{"compound": "K2GeCl6", "space_group": "I4/m", "method": "WC", "CBM effective mass [mₑ]": 0.54}
{"compound": "Sb8Te5S7", "space_group": "Pm", "method": "rVV10", "CBM effective mass [mₑ]": 0.26}
{"compound": "Li₂RuZnC₆N₆", "space_group": "Fm-3m, #225", "method": "PBEsol", "CBM effective mass [mₑ]": 0.85}
{"compound": "Rb₂I₂Br₃Cl", "space_group": "R3m, #160", "method": "SG4", "CBM effective mass [mₑ]": 0.90}
{"compound": "Al₃PAs₂", "space_group": "I-4m2, #119", "method": "LDA", "remark": "doubtful", "CBM effective mass [mₑ]": 0.31}
{"compound": "Hg₃HfTi₂N₆", "space_group": "C2/m, #12", "method": "mBEEF", "remark": "doubtful", "CBM effective mass [mₑ]": 0.40}
{"compound": "CuAgCdSiS2Te2", "space_group": "C2", "method": "PBEsol", "remark": "doubtful: the gap is so narrow that the bands may be inverted", "CBM effective mass [mₑ]": 0.12}
{"compound": "MgAg2SiS4", "space_group": "I-4", "method": "WC", "CBM effective mass [mₑ]": 0.21}
{"compound": "Ba₂Sr₂P₂O", "space_group": "I4/mmm, #139", "method": "mBEEF", "CBM effective mass [mₑ]": 0.33}
{"compound": "ThTl₂F₆", "space_group": "P-62m, #189", "method": "r2SCAN", "CBM effective mass [mₑ]": 0.58}
{"compound": "Ba₂ZrMnO₆", "space_group": "Fm-3m, #225", "method": "PBEsol", "remark": "not the ground state; doubtful", "CBM effective mass [mₑ]": 0.82}
{"compound": "AcCuTeO6", "space_group": "P312", "method": "r2SCAN+rVV10", "CBM effective mass [mₑ]": 1.50}